DFT results

When an I atom (bonded to Ti) of intact adsorbed TiI4 on bare Si(100), with buckled dimers (p(2×2)) (coverage 0.85 per nm²) is calculated with r2SCAN ΔSCF on r2SCAN+rVV10 geometries (remark: not checked against measurements; at best metastable, as a reacted form is lower), the initial-state part of the I 3d5/2 shift (relative to I bonded to Ti in gaseous titanium tetraiodide) is -0.50 eV.